Simulation summary

gaseous ZnMe2(PMe3), name: dimethyl(trimethylphosphine)zinc; ωB97M-V//ωB97X-D3(BJ) (remark: not checked against measurements); vertical ionization energy: 8.24 eV; adiabatic ionization energy (AIE): 7.23 eV
gaseous MoCl(OH), name: chloro(hydroxo)molybdenum; r2SCAN-D4//ωB97X-D3(BJ) (remark: not checked against measurements); vertical ionization energy: 8.25 eV; adiabatic ionization energy (AIE): 7.80 eV; EA (vertical): 0.69 eV; adiabatic electron affinity: 1.45 eV; vertical detachment energy of the anion: 1.94 eV
gaseous Nb(NtBu)F, name: (tert-butylimido)fluoroniobium; B2GP-PLYP-D3(BJ)//ωB97X-D3(BJ) (remark: not checked against measurements); vertical ionization energy: 7.02 eV; adiabatic ionization energy (AIE): 6.71 eV; EA (vertical): 0.83 eV
gaseous HfCl(NMe2)2, name: chlorobis(dimethylamido)hafnium; B2GP-PLYP-D3(BJ)//ωB97X-D3(BJ) (remark: not checked against measurements); vertical ionization energy: 6.08 eV; adiabatic ionization energy (AIE): 5.91 eV; EA (vertical): 0.42 eV; adiabatic electron affinity: 0.48 eV; vertical detachment energy of the anion: 0.63 eV
gaseous InMe(OH), name: hydroxo(methyl)indium; B2GP-PLYP-D3(BJ)//ωB97X-D3(BJ) (remark: not checked against measurements); vertical ionization energy: 7.57 eV; adiabatic ionization energy (AIE): 6.65 eV; EA (vertical): 1.28 eV; adiabatic electron affinity: 1.64 eV; vertical detachment energy of the anion: 1.97 eV
gaseous AlMe2(nPr), name: dimethyl(propyl)aluminium; B2GP-PLYP-D3(BJ)//ωB97X-D3(BJ); vertical ionization energy: 9.15 eV; adiabatic ionization energy (AIE): 8.24 eV
gaseous BCl2(NEt2), name: dichloro(diethylamino)borane; r2SCAN-D4//ωB97X-D3(BJ) (remark: this method's mean absolute error is over its lab check's limit); vertical ionization energy: 8.95 eV
gaseous IrCl3(OH), name: trichloro(hydroxo)iridium; B2GP-PLYP-D3(BJ)//ωB97X-D3(BJ) (remark: not checked against measurements); vertical ionization energy: 10.75 eV; adiabatic ionization energy (AIE): 9.12 eV; EA (vertical): 3.99 eV; adiabatic electron affinity: 4.16 eV; vertical detachment energy of the anion: 4.32 eV
gaseous SnMe(NH2)3, name: triamido(methyl)tin; B2GP-PLYP-D3(BJ)//ωB97X-D3(BJ) (remark: not checked against measurements); vertical ionization energy: 8.85 eV; adiabatic ionization energy (AIE): 8.20 eV
gaseous MoH2Cl2, name: dichlorodihydridomolybdenum; PBE0-D3(BJ)//ωB97X-D3(BJ) (remark: not checked against measurements); vertical ionization energy: 9.05 eV; EA (vertical): 1.78 eV; adiabatic electron affinity: 2.37 eV; vertical detachment energy of the anion: 2.84 eV
gaseous BrF5, name: bromine pentafluoride; PBE0-D3(BJ)//ωB97X-D3(BJ) (remark: not checked against measurements); vertical ionization energy: 13.37 eV; adiabatic ionization energy (AIE): 12.84 eV; EA (vertical): 1.44 eV; adiabatic electron affinity: 3.81 eV; vertical detachment energy of the anion: 5.62 eV
gaseous CH3CF=CH2, name: 2-fluoropropene; CCSD(T)//ωB97X-D3(BJ); vertical ionization energy: 10.06 eV; adiabatic ionization energy (AIE): 9.64 eV
gaseous MoO2(NMe2)2, name: bis(dimethylamido)dioxomolybdenum; PBE0-D3(BJ)//ωB97X-D3(BJ) (remark: not checked against measurements); vertical ionization energy: 8.01 eV; adiabatic ionization energy (AIE): 7.79 eV; adiabatic electron affinity: 0.93 eV; vertical detachment energy of the anion: 1.76 eV
gaseous AlMe(OAc), name: (acetato)(methyl)aluminium; r2SCAN-D4//ωB97X-D3(BJ) (remark: not checked against measurements); vertical ionization energy: 7.16 eV; adiabatic ionization energy (AIE): 6.08 eV; EA (vertical): 0.35 eV; adiabatic electron affinity: 0.71 eV; vertical detachment energy of the anion: 1.18 eV
gaseous AsH(CF3), name: hydrido(trifluoromethyl)arsenic; PBE0-D3(BJ)//ωB97X-D3(BJ) (remark: not checked against measurements); vertical ionization energy: 9.90 eV; adiabatic ionization energy (rearranged cation): 8.87 eV; EA (vertical): 1.72 eV; adiabatic electron affinity: 1.84 eV; vertical detachment energy of the anion: 1.96 eV
gaseous SnH3F, name: fluorotrihydridotin; CCSD(T)//ωB97X-D3(BJ) (remark: not checked against measurements); vertical ionization energy: 12.04 eV; adiabatic ionization energy (rearranged cation): 9.17 eV; adiabatic electron affinity: 0.15 eV; vertical detachment energy of the anion: 1.78 eV
gaseous SiCl3(NMe2), name: trichloro(dimethylamino)silane; B2GP-PLYP-D3(BJ)//ωB97X-D3(BJ) (remark: not checked against measurements); vertical ionization energy: 9.20 eV; adiabatic ionization energy (AIE): 8.56 eV; adiabatic electron affinity: 0.15 eV; vertical detachment energy of the anion: 2.34 eV
gaseous LaCl3(SMe2), name: trichloro(dimethyl sulfide)lanthanum; B2GP-PLYP-D3(BJ)//ωB97X-D3(BJ) (remark: not checked against measurements); vertical ionization energy: 10.33 eV; adiabatic ionization energy (AIE): 8.92 eV; EA (vertical): 0.25 eV; adiabatic electron affinity: 0.78 eV; vertical detachment energy of the anion: 1.21 eV
gaseous SiF3(OtBu), name: (tert-butoxy)trifluorosilane; PBE0-D3(BJ)//ωB97X-D3(BJ) (remark: not checked against measurements); vertical ionization energy: 10.96 eV; adiabatic ionization energy (AIE): 9.99 eV; adiabatic electron affinity (AEA) with the anion as a loose complex of fragments: 0.25 eV; VDE (anion optimizes to a loose complex of fragments): 3.33 eV
gaseous AuMe(CNMe), name: methyl(methyl isocyanide)gold; PBE0-D3(BJ)//ωB97X-D3(BJ) (remark: not checked against measurements); vertical ionization energy: 8.45 eV; adiabatic ionization energy (AIE): 8.26 eV; adiabatic electron affinity: 0.15 eV; vertical detachment energy of the anion: 1.17 eV
gaseous Co(SiCl3)(CO)2, name: dicarbonyl(trichlorosilyl)cobalt; r2SCAN-D4//ωB97X-D3(BJ) (remark: not checked against measurements; a ground state's spin is unsure); vertical ionization energy: 8.32 eV; adiabatic ionization energy (AIE): 7.18 eV; EA (vertical): 1.86 eV; adiabatic electron affinity: 2.93 eV
gaseous ZrCl2(OH), name: dichloro(hydroxo)zirconium; CCSD(T)//ωB97X-D3(BJ) (remark: not checked against measurements); vertical ionization energy: 7.62 eV; adiabatic ionization energy (AIE): 7.43 eV; EA (vertical): 0.97 eV; adiabatic electron affinity: 1.09 eV; vertical detachment energy of the anion: 1.35 eV
gaseous AlH(NMe2), name: (dimethylamido)hydridoaluminium; B2GP-PLYP-D3(BJ)//ωB97X-D3(BJ) (remark: not checked against measurements); vertical ionization energy: 7.51 eV; adiabatic ionization energy (AIE): 6.61 eV; EA (vertical): 0.57 eV; adiabatic electron affinity: 0.94 eV; vertical detachment energy of the anion: 1.22 eV
gaseous MoCl2(NCMe), name: (acetonitrile)dichloromolybdenum; ωB97M-V//ωB97X-D3(BJ) (remark: not checked against measurements); vertical ionization energy: 8.49 eV; adiabatic ionization energy (rearranged cation): 7.39 eV; EA (vertical): 1.33 eV